First-principles data

| crystal | space group | method | result | lab value |
|---|---|---|---|---|
| C19H13ClO2 | P2_1 | r2SCAN+rVV10 shifted to the HSE06 gap | real part of the refractive index for E ∥ b at 589 nm 1.86; refractive index nearly perpendicular to (100) at a wavelength of 589 nm 1.94; refractive index at 589 nm at 5° to the c axis 2.15 | - |
| CuK2Cs3Sb2 | R-3m | r2SCAN+rVV10 shifted to the HSE06 gap | ordinary index n_o at 589 nm (E ⊥ c) 2.89; index of refraction for c-polarized light (589 nm) 3.46 | - |
| CsLi2O3H3 | P2_1/m | r2SCAN shifted to the HSE06 gap | real part of the refractive index for E ∥ b at 589 nm 1.59; refractive index n at 589 nm for polarisation normal to (100) 1.60; index of refraction for c-polarized light (589 nm) 1.61 | - |
| Zn4Cu5Te3O18 | C2/c | r2SCAN shifted to the HSE06 gap | refractive index at 589 nm in a direction 17° from the a axis 2.10; refractive index at 589 nm at 24° to the c axis 2.17; real part of the refractive index for E ∥ b at 589 nm 2.18 | - |
| NbTaNa2N4 | P2/m | r2SCAN shifted to the HSE06 gap | n(589 nm, E ⊥ ab) 2.55; real part of the refractive index for E ∥ b at 589 nm 3.59; real part of the refractive index for E ∥ a at 589 nm 3.60 | - |
| Na2Cu(CO3)2·3H2O | P2_1/c | r2SCAN+rVV10 shifted to the HSE06 gap | principal refractive index at 589 nm (axis nearly normal to the ab plane) 1.50; real part of the refractive index for E ∥ b at 589 nm 1.54; refractive index at 589 nm in a direction 7° from the a axis 1.59 | refractive index = 1.53 (chalconatronite, at 589 nm) |
| CoBiF6 | P-1 | r2SCAN+U shifted to the HSE06 gap | refractive index at 589 nm in a direction 50° from the a axis 1.74; refractive index at 589 nm at 29° to the c axis 1.78; refractive index at 589 nm in a direction 54° from the a axis 1.82 | - |
| Mg2ICl3 | P-3m1 | r2SCAN+rVV10 shifted to the HSE06 gap | ordinary index n_o at 589 nm (E ⊥ c) 1.83; index of refraction for c-polarized light (589 nm) 1.82 | - |